DFT results

With r2SCAN+U, we obtain for GaCrIrO6 (space group P42nm, No. 102) a largest sphere-integrated spin magnetic moment of 2.10 μ_B and a min E(other magnetic orders) − min E(altermagnetic orders) of -89 meV per magnetic atom.